orthorhombic silicon diarsenide by r2SCAN+rVV10 -> calculated difference between the minimum direct gap and the fundamental band gap of the freestanding monolayer 0.00 eV, monolayer ionization potential 5.55 eV, vacuum level difference across the freestanding monolayer 0.00 eV, calculated Eg(monolayer) − Eg(bulk) 0.55 eV, net magnetic moment per unit area of a freestanding monolayer 0 μB per nm²
Te2SO7 (Pmn21, no. 31) by r2SCAN+D3 -> calculated difference between the minimum direct gap and the fundamental band gap of the freestanding monolayer 0.20 eV, monolayer ionization potential 8.56 eV, vacuum level difference across the freestanding monolayer 0.00 eV, calculated Eg(monolayer) − Eg(bulk) -0.05 eV, net magnetic moment per unit area of a freestanding monolayer 0 μB per nm²
Sb2Te2S (R-3m, no. 166) by r2SCAN+rVV10 -> calculated difference between the minimum direct gap and the fundamental band gap of the freestanding monolayer 0.19 eV, monolayer ionization potential 5.126 eV, vacuum level difference across the freestanding monolayer 0.00 eV, calculated Eg(monolayer) − Eg(bulk) 0.66 eV, net magnetic moment per unit area of a freestanding monolayer 0 μB per nm²